| formula | symmetry | case | method | remark | E_surf [J m⁻²] | measured |
|---|---|---|---|---|---|---|
| Au₆Pd₅Cr(0 0 1) | Immm, No. 71 | film 17.9 angstroms in thickness | optPBE-vdW | not the ground state; doubtful: it includes the strain energy of another functional's geometry | 1.29 | - |
| PtHfSi(0 1 0) | P2₁/m, No. 11 | film 7.8 angstroms in thickness | DFT-PBEsol | - | 2.50 | - |
| RhWTi₂(1 1 0) | P4/mmm, No. 123 | film 8.7 angstroms in thickness | DFT-r2SCAN | - | 2.64 | - |
| titanium(11-20) | R-3m, No. 166 | film 4.3 angstroms in thickness | DFT (LDA) | doubtful: it includes the strain energy of another functional's geometry | 2.16 | Ti (P63/mmc): mean surface energy = 1.7 J/m² |
| AuCu3-type Sn₃U(1 1 1) | - | film 7.9 angstroms in thickness | DFT-PBEsol | not the ground state; doubtful | 0.79 | - |
| MoCo3Al2 | P4/mmm | (110) surface, 9.7 Å film | DFT-r2SCAN | doubtful: it includes the strain energy of another functional's geometry | 2.69 | - |
| IrKCs₂F₆(1 1 0) | Fm-3m, No. 225 | film 9.6 angstroms in thickness | DFT-PBEsol | - | 0.36 | - |
| Tl₂FrCl₃(1 0 0) | I4/mmm, No. 139 | film 9.4 angstroms in thickness | mBEEF | doubtful: it includes the strain energy of another functional's geometry | 0.15 | - |
| PbZrO₄(1 1 0) | I4₁md, No. 109 | film 7.4 angstroms in thickness | r2SCAN+rVV10 | doubtful: it includes the strain energy of another functional's geometry | 1.41 | - |
| LaNiAu2 | Cmcm | (001) surface, 11.2 Å film | DFT-r2SCAN | - | 1.22 | - |
| Ag₂SrTe₂(0 0 1) | C2/c, No. 15 | film 13.5 angstroms in thickness | DFT (LDA) | doubtful: it includes the strain energy of another functional's geometry | 0.28 | - |
| La3N2S | P-3m1 | (11-20) surface, 9.5 Å film | DFT-r2SCAN | - | 1.18 | - |
| BiCuAuIn(11-20) | P3m1, No. 156 | film 6.5 angstroms in thickness | DFT (LDA) | doubtful: it includes the strain energy of another functional's geometry | 0.86 | - |
| NaCl-type tin selenide(1 1 0) | - | film 12.6 angstroms in thickness | revTPSS | - | 0.29 | - |
| Bi₂CoLa₄(1 0 0) | I4/mmm, No. 139 | film 7.4 angstroms in thickness | SOGGA | doubtful: it includes the strain energy of another functional's geometry | 0.87 | - |
| ordered Rb₀.₈K₀.₂H(11-20) | R-3m, No. 166 | film 6.2 angstroms in thickness | HISS | doubtful: it includes the strain energy of another functional's geometry | 0.29 | - |
| Pd₂Pt₂Sr₂P₃(1 0 0) | I-4m2, No. 119 | film 8.3 angstroms in thickness | DFT-HSE06 | doubtful: it includes the strain energy of another functional's geometry | 1.18 | - |
| ZnHg₃CdTe₅(1 0 0) | Imm2, No. 44 | film 4.5 angstroms in thickness | DFT-HSE06 | - | 0.13 | - |
| Sn₃Y₅(1 0 0) | I4/mcm, No. 140 | film 11.9 angstroms in thickness | DFT (LDA) | doubtful: it includes the strain energy of another functional's geometry | 1.28 | - |
| IrLaAs₂(11-20) | R-3m, No. 166 | film 8.1 angstroms in thickness | DFT-r2SCAN | - | 1.16 | - |
| InAg₃Ca(1 0 0) | I4mm, No. 107 | film 6.2 angstroms in thickness | N12 | doubtful: it includes the strain energy of another functional's geometry | 0.78 | - |
| Sn₄Sr(1 1 0) | Cmcm, No. 63 | film 9.1 angstroms in thickness | r2SCAN+SOC | doubtful: it includes the strain energy of another functional's geometry | 0.46 | - |
| NiVBaP₂(1 0 0) | I-4m2, No. 119 | film 3.9 angstroms in thickness | DFT-HSE06 | doubtful: it includes the strain energy of another functional's geometry | 1.02 | - |
| SnAg₂Pd₃(0 1 0) | Cmmm, No. 65 | film 18.4 angstroms in thickness | optB86b-vdW | doubtful: it includes the strain energy of another functional's geometry | 1.43 | - |